RPBE + defect scattering theory gives off-center N on Si's site in TiSi2 [Fddd] (with a the shortest axis and c the longest) (remark: not checked against measurements) an isotropic average of the dilute-limit defect resistivity per at.% of 28.0 μΩ cm per at.%.